{"compound": "free-standing (111) slab of cubic (Fm-3m) HfO2 with 5 cation layers", "system": "at +3% biaxial strain, bare, held to its symmetry", "method": "r2SCAN+rVV10", "remark": "not checked against measurements; keeps its phase only while its symmetry is held", "average Bader charge on the cations of cation plane 1, counting inwards from the surface (mean of the two sides) [e]": 2.68, "average Bader charge on the cations of cation plane 2, counting inwards from the surface (mean of the two sides) [e]": 2.70, "average Bader charge on the cations of cation plane 3, counting inwards from the surface (mean of the two sides) [e]": 2.71}